[PET-OMat-S (machine-learned potential)] cubic ordered PtAl₀.₂₅Ga₀.₇₅Ge (P4̄3m): ΔE_f = -0.52 eV atom⁻¹
[r2SCAN meta-GGA] tetragonal Lu-Ru-In compound LuRuIn₅ (P4/mmm): average DOS within approximately ±0.2 eV of the Fermi level = 0.381 states/eV per atom
[PET-OMat-S (machine-learned potential)] orthorhombic Pd-Ga compound Pd₄Ga (Cmmm), on the lattice of Pd4Si: lowest zone-center optical phonon frequency (negative if imaginary) = 111.1 cm⁻¹
[PET-OMat-S (machine-learned potential)] tetragonal Ca-Cu-Sn compound CaCuSn (P4/nmm): volume per atom = 23.5 Å³/atom